Calculated properties

When N vacancy in LiBeN (P21/c) is calculated with r2SCAN with HSE06 band edges, the emission linewidth at room temperature for electron capture by the +2 charge state is 0.65 eV. We ran r2SCAN with HSE06 band edges on K on Ba's site in Ba3ZnPtO6 (R-3c) (remark: further charges may be stable) and found that its emission linewidth at room temperature for electron capture by the 0 charge state is 0.50 eV. We ran r2SCAN with HSE06 band edges on interstitial F (F$_{i}$) in KLiYF$_5$ (potassium lithium yttrium fluoride) (No. 14) and found that its emission linewidth at room temperature for electron capture by the 0 charge state is 1.00 eV. When S substituting for F (S$_{F}$) in YSnF$_7$ (No. 14) (Wyck. 4e, frac. coords [0.02, 0.74, 0.95]) is calculated with r2SCAN with HSE06 band edges (remark: further charges may be stable), the luminescence band width at room temperature for capture of a hole by the defect with charge -1 is 0.72 eV. We ran r2SCAN with HSE06 band edges on C substituting for P (C$_{P}$) in Sr$_3$P$_{14}$ (No. 14) (Wyck. 4e, frac. coords [0.25, 0.0, 0.68]) and found that its emission linewidth at room temperature for electron capture by the 0 charge state is 0.40 eV. We ran r2SCAN+rVV10 with HSE06 band edges on Se on Zn's site in Zn4Te3Se (P-43m) and found that its luminescence band width at room temperature for capture of a hole by the defect with charge -2 is 0.42 eV. We ran r2SCAN with HSE06 band edges on C substituting for Sb (C$_{Sb}$) in Sr$_3$SbBO$_3$ (No. 194) and found that its luminescence band width at room temperature for capture of a hole by the defect with charge -1 is 0.44 eV. We ran r2SCAN with HSE06 band edges on interstitial Cl in HfSiO4 (I41/amd) and found that its emission linewidth at room temperature for electron capture by the 0 charge state is 0.84 eV. We ran r2SCAN with HSE06 band edges on W on Nb's site in Ba6SnNb4O18 (R-3m) (site 6c at 0 0 0.45) (remark: further charges may be stable) and found that its luminescence band width at room temperature for capture of a hole by the defect with charge 0 is 0.62 eV. We ran r2SCAN with HSE06 band edges on Ti substituting for Ta (Ti$_{Ta}$) in CaTa$_2$O(P$_4$O$_{13}$)(P$_2$O$_7$) (No. 12) (at (x, y, z) = (0, 0.24, 0), Wyckoff 4g) (remark: further charges may be stable) and found that its emission linewidth at room temperature for electron capture by the 0 charge state is 0.86 eV. When a Ca-site vacancy (V$_{Ca}$) in pseudowollastonite (monocalcium silicate) (No. 15) (Wyckoff position 4a (0, 0, 0)) is calculated with r2SCAN with HSE06 band edges (remark: further charges may be stable), the emission linewidth at room temperature for electron capture by the -1 charge state is 0.88 eV. When interstitial Se (Se$_{i}$) in Mg$_4$TeSe$_3$ (No. 160) is calculated with r2SCAN+rVV10 with HSE06 band edges (remark: further charges may be stable), the luminescence band width at room temperature for capture of a hole by the defect with charge -1 is 0.62 eV. We ran r2SCAN+rVV10 with HSE06 band edges on F on Se's site in Cd4Te3Se (Pmm2) and found that its luminescence band width at room temperature for capture of a hole by the defect with charge -1 is 0.33 eV. We ran r2SCAN with HSE06 band edges on an O-site vacancy (V$_{O}$) in RbTiO(PO$_4$) (RTP) (No. 33) (Wyckoff position 4a (0.22, 0.55, 0.68)) (remark: further charges may be stable) and found that its luminescence band width at room temperature for capture of a hole by the defect with charge +1 is 0.58 eV. We ran r2SCAN with HSE06 band edges on an O-site vacancy (V$_{O}$) in M-holmium orthotantalate (Wyck. 8f, x/a = 0.24, y/b = 0.47, z/c = 0.21) and found that its luminescence band width at room temperature for capture of a hole by the defect with charge +1 is 0.71 eV. We ran r2SCAN with HSE06 band edges on F substituting for S (F$_{S}$) in CaIn$_2$S$_4$ (calcium indium sulfide) (No. 66) (at fractional coordinates (0.21, 0.93, 0), position 8l) (remark: further charges may be stable) and found that its luminescence band width at room temperature for capture of a hole by the defect with charge -1 is 0.50 eV. We ran r2SCAN with HSE06 band edges on interstitial N in Ba4TiN4 (P-1) and found that its luminescence band width at room temperature for capture of a hole by the defect with charge -1 is 0.42 eV. When Te vacancy in Mg3CdTe4 (P-43m) is calculated with r2SCAN+rVV10 with HSE06 band edges, the luminescence band width at room temperature for capture of a hole by the defect with charge +1 is 0.54 eV. When P substituting for Si (P$_{Si}$) in Zn$_2$Si$_2$SbAs$_3$ (No. 5) is calculated with r2SCAN with HSE06 band edges, the luminescence band width at room temperature for capture of a hole by the defect with charge 0 is 0.24 eV. When Cr at an interstitial site (Cr$_{i}$) in tetragonal lead titanium oxide is calculated with r2SCAN with HSE06 band edges (remark: further charges may be stable), the emission linewidth at room temperature for electron capture by the +3 charge state is 0.48 eV. We ran r2SCAN with HSE06 band edges on Cu substituting for Mg (Cu$_{Mg}$) in MgP$_2$O$_6$ (magnesium metaphosphate) (No. 15) (Wyckoff position 4c at (0.25, 0.25, 0)) and found that its luminescence band width at room temperature for capture of a hole by the defect with charge -1 is 0.73 eV. We ran r2SCAN with HSE06 band edges on an Y-site vacancy (V$_{Y}$) in Y$_2$(CN$_2$)$_3$ (yttrium cyanamide) (No. 12) (remark: further charges may be stable) and found that its emission linewidth at room temperature for electron capture by the -2 charge state is 0.50 eV. We ran r2SCAN with HSE06 band edges on Cl substituting for S (Cl$_{S}$) in CaB$_4$S$_7$ (No. 31) (4b (0.12, 0.33, 0.47)) and found that its luminescence band width at room temperature for capture of a hole by the defect with charge 0 is 0.62 eV. We ran r2SCAN+rVV10 with HSE06 band edges on Mg substituting for Sc (Mg$_{Sc}$) in ScInS$_3$ (No. 36) and found that its emission linewidth at room temperature for electron capture by the 0 charge state is 0.38 eV.